Computed values

| Crystal | System | Method | Remark | ε∞ (mean) |
|---|---|---|---|---|
| tetragonal polymorph of ZrO2 (P42/nmc) with germanium replacing 6.25% of the host cations | lattice-matched to the polar phase's (111) plane under -1% biaxial strain, own minimum-energy orientation, cation disorder from a single Zr30Ge2O64 SQS | r2SCAN meta-GGA | not checked against measurements | 4.99 |
| HfO2:(Ta,N) in the polar Pca2₁ phase, 12.5% cation-site Ta and 6.25% anion-site N | fully relaxed Hf28Ta4O60N4 supercell, one special quasi-random structure | r2SCAN+rVV10 | not checked against measurements | 5.08 |
| tetragonal (P42/nmc) HfO2 with La on 6.25% of the cation sites and compensating vacancies on 1.56% of the O sites | clamped to the polar phase's (111) plane at +1% biaxial strain, in its own lowest orientation, one quasi-random Hf30La2O63 cell | DFT-LDA | not checked against measurements; the tetragonal cell is distorted, and is tetragonal only on average | 5.12 |
| polar orthorhombic (Pca21) Hf0.5Zr0.5O2 with Sm on 6.25% of the cation sites and compensating vacancies on 1.56% of the O sites | stress-free, one quasi-random Hf15Zr15Sm2O63 cell | r2SCAN+rVV10 | not checked against measurements | 4.85 |